Computed values

H atom adsorbed on the clean Au(111) surface, surface coverage 0.86 /nm² by vdW-DF2 (remark: the real surface's reconstruction is left out) → shortest adsorbate–surface H–Au distance 1.89 Å